Computed values

- Mn2FeCoC4 in I-4, -1.2% uniaxial strain along [001]: MACE-MPA-0 (machine-learned potential) energy difference ΔE with respect to the unstrained lattice 0.325 meV/atom, σ_uniaxial (tensile > 0) -0.910 GPa
- carbon dioxide-III in Cmce, #64, +2.25% isotropic strain within the (010) plane: PET-MAD-S 1.6+D3(BJ) (machine-learned potential) energy difference ΔE with respect to the unstrained lattice 0.692 meV/atom, half-trace of the in-plane stress tensor (compression negative) 0.322 GPa
- AlBN2 in P-4m2, #115, (110) biaxial strain, ε∥ = +3%, ε⊥ = 0: PET-OMat-S (machine-learned potential) energy difference ΔE with respect to the unstrained lattice 26.35 meV/atom, half-trace of the in-plane stress tensor (compression negative) 16.30 GPa
- Tl4SnSe8 in R3m, -1.5% uniaxial strain along [0001]: SCAN+rVV10 energy difference ΔE with respect to the unstrained lattice 1.128 meV/atom, σ_uniaxial (tensile > 0) -0.796 GPa
- HfZrSn2S8 in P2/m, #10, under +4.5% shear between [100] and [010]: PET-OMat-S+D3(BJ) (machine-learned potential) energy difference ΔE with respect to the unstrained lattice 5.462 meV/atom, shear stress component 1.761 GPa
- FePd7 in Fm-3m, #225, +2.25% isotropic strain within the (110) plane: PBEsol energy difference ΔE with respect to the unstrained lattice 13.93 meV/atom, half-trace of the in-plane stress tensor (compression negative) 6.918 GPa
- HgZn3S4 in P3m1, #156, -1% isotropic strain within the (0001) plane: CHGNet 0.3.0 (machine-learned potential) energy difference ΔE with respect to the unstrained lattice 1.287 meV/atom, half-trace of the in-plane stress tensor (compression negative) -0.909 GPa
- β-mercuric sulfide, [110] axis strained by +3.6%, remaining dimensions unchanged: PBEsol energy difference ΔE with respect to the unstrained lattice 8.655 meV/atom, σ_uniaxial (tensile > 0) 3.052 GPa
- Cs2RbRhO6 in Fm-3m, #225, +2% isotropic strain within the (001) plane: PBEsol energy difference ΔE with respect to the unstrained lattice 4.023 meV/atom, half-trace of the in-plane stress tensor (compression negative) 1.654 GPa
- Ca2Si3O8 in C2/m, #12, +1% isotropic strain within the (001) plane: PET-OMat-S (machine-learned potential) energy difference ΔE with respect to the unstrained lattice 1.363 meV/atom, half-trace of the in-plane stress tensor (compression negative) 2.016 GPa
- Ir2Pd2CoNi3Si4 in Fmm2, #42, under +2.25% shear between [010] and [100]: SevenNet-l3i5 (machine-learned potential) energy difference ΔE with respect to the unstrained lattice 1.861 meV/atom, shear stress component 2.078 GPa
- LiLa2FeO6 in R-3, #148, under uniaxial strain of -0.75% in the [0001] direction: SevenNet-0 (machine-learned potential) (remark: not the ground state) energy difference ΔE with respect to the unstrained lattice 0.213 meV/atom, σ_uniaxial (tensile > 0) -0.814 GPa
- H5NCl2 in Imm2, #44, under +5.4% shear between [010] and [001]: PET-OMat-S+D3(BJ) (machine-learned potential) energy difference ΔE with respect to the unstrained lattice 0.255 meV/atom, shear stress component 0.113 GPa
- hcp iron, under +3.6% shear between [11-20] and [1-100]: PET-OMAD-S (machine-learned potential) energy difference ΔE with respect to the unstrained lattice 7.337 meV/atom, shear stress component 6.711 GPa
- UCo2Ni2Sn in Imm2, +3.6% biaxial strain in the (100) plane, other dimensions held: PET-OMat-S (machine-learned potential) energy difference ΔE with respect to the unstrained lattice 36.74 meV/atom, half-trace of the in-plane stress tensor (compression negative) 10.49 GPa
- La4Zn4Al3In in Pm, #6, under uniaxial strain of -2.25% in the [100] direction: CHGNet 0.3.0 (machine-learned potential) energy difference ΔE with respect to the unstrained lattice 0.720 meV/atom, σ_uniaxial (tensile > 0) -0.421 GPa
- La2NiCuGe2 in P-6m2, +1% biaxial strain in the (0001) plane: MACE-MPA-0 (machine-learned potential) energy difference ΔE with respect to the unstrained lattice 1.558 meV/atom, half-trace of the in-plane stress tensor (compression negative) 1.119 GPa
- InGa3P2Sb2 in Cmm2, #35, [100] axis strained by +3%, remaining dimensions unchanged: r2SCAN energy difference ΔE with respect to the unstrained lattice 7.661 meV/atom, σ_uniaxial (tensile > 0) 3.194 GPa
- Pb4STe3 in R-3m, #166, -3% isotropic strain within the (0001) plane: GFN1-xTB (tight binding) energy difference ΔE with respect to the unstrained lattice 12.41 meV/atom, half-trace of the in-plane stress tensor (compression negative) -2.267 GPa
- α-silicon nitride in P31c, #159, under +5.4% shear between [0001] and [11-20]: PBEsol energy difference ΔE with respect to the unstrained lattice 11.85 meV/atom, shear stress component 6.697 GPa
- BaSrZr2As4O16 in C2/m, +3.6% shear strain between [010] and [001]: PBEsol energy difference ΔE with respect to the unstrained lattice 1.725 meV/atom, shear stress component 0.991 GPa
- ZrCuAl in Imma, #74, under uniaxial strain of -3% in the [010] direction: PET-OMAD-S (machine-learned potential) energy difference ΔE with respect to the unstrained lattice 8.303 meV/atom, σ_uniaxial (tensile > 0) -5.605 GPa
- Ga2AlAs3 in I-4m2, #119, +1.2% isotropic strain within the (001) plane: r2SCAN energy difference ΔE with respect to the unstrained lattice 2.359 meV/atom, half-trace of the in-plane stress tensor (compression negative) 1.420 GPa
- Ag2HgGeSe4 in Pmn21, #31, (001) biaxial strain, ε∥ = +2%, ε⊥ = 0: r2SCAN energy difference ΔE with respect to the unstrained lattice 6.399 meV/atom, half-trace of the in-plane stress tensor (compression negative) 1.945 GPa
- NaLiZnS2 in P3m1, #156, +1.5% isotropic strain within the (0001) plane: PET-OMat-S (machine-learned potential) energy difference ΔE with respect to the unstrained lattice 2.681 meV/atom, half-trace of the in-plane stress tensor (compression negative) 1.449 GPa
- MnFePt2Ni4 in Pmm2, #25, +0.8% isotropic strain within the (001) plane: CHGNet 0.3.0 (machine-learned potential) energy difference ΔE with respect to the unstrained lattice 0.405 meV/atom, half-trace of the in-plane stress tensor (compression negative) 0.660 GPa
- Mg2C in Fm-3m, +2% uniaxial strain along [111], other dimensions held: PET-OMat-S (machine-learned potential) energy difference ΔE with respect to the unstrained lattice 1.942 meV/atom, σ_uniaxial (tensile > 0) 2.290 GPa
- PdNiGe2 in P21/m, -3.6% uniaxial strain along [001], other dimensions held: PET-MAD-S 1.6 (machine-learned potential) energy difference ΔE with respect to the unstrained lattice 11.41 meV/atom, σ_uniaxial (tensile > 0) -7.067 GPa
- W2TiS5Te in Cm, #8, -0.5% isotropic strain within the (001) plane: PET-OMat-S+D3(BJ) (machine-learned potential) energy difference ΔE with respect to the unstrained lattice 0.352 meV/atom, half-trace of the in-plane stress tensor (compression negative) -0.582 GPa
- NbW8 in I4/mmm, #139, -1.5% isotropic strain within the (001) plane: GFN1-xTB (tight binding) energy difference ΔE with respect to the unstrained lattice 9.609 meV/atom, half-trace of the in-plane stress tensor (compression negative) -6.307 GPa
- Co9ZnGa2 in P4/mmm, #123, -1.5% isotropic strain within the (001) plane: CHGNet 0.3.0 (machine-learned potential) energy difference ΔE with respect to the unstrained lattice 2.007 meV/atom, half-trace of the in-plane stress tensor (compression negative) -1.904 GPa
- In8AlGaAs10 in Cm, +2% uniaxial strain along [010], other dimensions held: PBEsol energy difference ΔE with respect to the unstrained lattice 3.319 meV/atom, σ_uniaxial (tensile > 0) 1.976 GPa